CePd2In6Sn (space group I4/mmm), (001) surface; RPBE; γ_surf 0.59 J/m^2
silver zinc indium sulfide AgZn3InS5 (space group P1), (012) face; r²SCAN+rVV10; γ_surf 0.58 J/m^2
gallium aluminum nitride Ga3AlN4 (space group Pmn21), (100) face; r²SCAN; γ_surf 2.10 J/m^2
Ir3AsSe7 (space group R3), (3-2-12) face; r²SCAN+rVV10 (remark: may be polar); γ_surf 1.27 J/m^2
intermetallic MnFe6Co5 (space group Cmmm), (132) face; r²SCAN; γ_surf 2.53 J/m^2
Tb2SBr2 (space group R-3m), (0001) face; r²SCAN+D4; γ_surf 0.09 J/m^2
Mn3Co4Si (space group R-3m), (01-18) surface; r²SCAN; γ_surf 2.43 J/m^2
sodium zinc germanide NaZnGe (space group P21/c), (100) face; r²SCAN; γ_surf 0.44 J/m^2